compound, symmetry, case, functional, remark, result
CuV2O6, P-1, element: Cu, PBEsol+U+V (U and V by linear response), -, highest PBEsol+U+V on-site magnetic moment 0.74 μB
ScHf5N4 (100) surface, C2/m, -, r2SCAN, -, surface energy σ 1.7 J/m²
AgMg2InSe4 (31-3) surface, Cm, -, r2SCAN+rVV10, -, surface energy σ 0.5 J/m²
β-NaFeO2-type MgSnN2, -, -, r2SCAN+rVV10, -, bulk modulus B 135 GPa
Ge3As2Se6, R-3m, -, HSE06, -, calculated E_g (direct) 0.53 eV; calculated energy gap including spin-orbit interaction 0.47 eV
YMoN3, Pna21, -, r2SCAN, -, bulk modulus B 168 GPa
AgGeSiP3, Cm, -, r2SCAN, -, V/N 20 Å³ per atom
LiCu2Si, Fm-3m, -, r2SCAN, -, shear modulus G 63 GPa; Young's modulus 161 GPa
ZrMoN, P4/nmm, (001) surface, r2SCAN, "on (001), O next to Zr, H to N", "energy of dissociatively adsorbed H2O with adjacent fragments, using the r²SCAN functional -0.54 eV"
LaAlGe, I4_1md, -, r2SCAN+rVV10, -, elongation of the equilibrium crystal habit 1.04; degree of flatness of the equilibrium particle shape 1; weighted surface energy γ̄ (Wulff shape) 1.16 J/m²; formation energy at a particle size of 5 nm -0.600 eV/atom; Wadell sphericity of the Wulff polyhedron 0.95
pyrochlore In2Ir2O7, -, -, r2SCAN+rVV10, -, formation energy per atom -1.4 eV/atom
Li4Ti11O24, P1, -, r2SCAN, -, bulk modulus B 137 GPa
HfMoAl (110) surface, Imma, -, r2SCAN, -, surface energy σ 2.3 J/m²
chalcostibite CuSbS2 (001) surface, -, -, r2SCAN, -, surface energy σ 0.2 J/m²
Dy4As3S (100) surface, I4/mmm, -, r2SCAN, -, H adsorption energy (r2SCAN) 0.60 eV; *NH2 adsorption energy ΔE from r2SCAN -0.39 eV; atomic hydrogen adsorption energy minus NH2 adsorption energy from the r²SCAN meta-GGA 0.99 eV
Ti2ZnC MAX phase, -, -, r2SCAN, -, D_calc 5.25 g/cm3; energy above the convex hull of competing phases 62 meV atom⁻¹; cohesive energy per atom 5.23 eV/atom; density of states at the Fermi level 0.51 per eV per atom
InGa3O6, Cm, "neutral O vacancy, O-rich", r2SCAN, -, E_f 4.2 eV
pyroxene CaMnGe2O6, -, -, r2SCAN+U, -, net magnetic moment μ 0.0 Bohr magnetons per atom
La8TiIr24Al15, Cmm2, -, r2SCAN, -, net magnetic moment μ 0.0 Bohr magnetons per atom
Zn17RhW18N36 (100) surface, C2/m, -, r2SCAN, -, surface energy σ 2.4 J/m²
delafossite CuScO2, R-3m, -, r2SCAN, -, formation energy per atom -2.6 eV/atom
CsCl-type RuSi, Pm-3m, -, PBEsol, -, bulk modulus B 278 GPa
MgHgCd2S4, I-42m, -, HSE06, -, net magnetic moment μ 0.0 Bohr magnetons per atom
FeTi16Sn3O40, P1, -, HSEsol, -, D_calc 4.86 g/cm3; energy above the convex hull of competing phases 50 meV atom⁻¹
TiNb3N4, Pm-3m, -, r2SCAN, -, shear modulus G 148 GPa; Young's modulus 383 GPa
Ba3SbAs, P21/c, -, r2SCAN+rVV10, -, V/N 41 Å³ per atom
UZr4N5, I4/m, -, r2SCAN, -, bulk modulus B 229 GPa
Zn3O(SO4)2, P2_1/m, -, r2SCAN+rVV10, -, net magnetic moment μ 0.0 Bohr magnetons per atom
TlSb15Br48 (111) surface, Cm, -, r2SCAN+rVV10, -, surface energy σ 0.2 J/m²
YbSn, P4/mmm, -, r2SCAN+rVV10, -, D_calc 9.37 g/cm3; energy above the convex hull of competing phases -13 meV atom⁻¹; cohesive energy per atom 3.63 eV/atom; density of states at the Fermi level 0.61 per eV per atom
chalcopyrite CuBS2 (110) surface, -, -, "HSE06, as a correction to r2SCAN+rVV10", -, ionisation energy calculated with HSE06 5.90 eV; HSE06 electron affinity 3.16 eV
InGe2Te3, Immm, -, r2SCAN+rVV10, -, D_calc 6.49 g/cm3; energy above the convex hull of competing phases 92 meV atom⁻¹; cohesive energy per atom 3.16 eV/atom; density of states at the Fermi level 0.38 per eV per atom